{"compound": "germanium-I", "system": "Ru_Ge defect, at the measured lattice, charge -1, spin 1/2, about C3v symmetry, nucleus: Ge with 4 Ge at 2.44 to 2.45 Å, 8.08 Å from the atom with the most spin, mean of 3 alike", "method": "hybrid DFT (HSE06)", "remark": "sensitive to the k-mesh; the isotropic part lacks core polarization", "smallest-magnitude principal value of the ⁷³Ge hyperfine tensor [MHz]": -9.31, "intermediate-magnitude principal value of the ⁷³Ge hyperfine tensor [MHz]": -9.58, "⁷³Ge A-tensor eigenvalue of largest magnitude [MHz]": -10.2}